{"formula": "Rh4NiPdZn6", "sg": "I4/mmm", "xc": "PBEsol", "ΔEf [eV atom⁻¹]": -0.39}
{"formula": "monoclinic TiNb₂TaC₄", "sg": "P2/m, No. 10", "xc": "HSE06", "remark": "doubtful: it includes the strain energy of another functional's geometry", "ΔEf [eV atom⁻¹]": -0.82}
{"formula": "tetragonal Nb₃Ta₅", "sg": "P4/mmm, No. 123", "xc": "r2SCAN", "ΔEf [eV atom⁻¹]": 0.00}
{"formula": "Ti6RuRh", "sg": "I4/mmm", "xc": "HSE06", "atomic volume [Å³ per atom]": 15.7}